Calculated properties

crystal, space group, theory, volume [Å3/atom]
Na2ZnSnO4, #7, r2SCAN, 14.5
Li7Zn2P, #160, PBEsol, 14.1
ScTi2GeN2, #186, r2SCAN, 12.4
Rb2Co3Ni6In6Sn5, #160, r2SCAN+rVV10, 22.3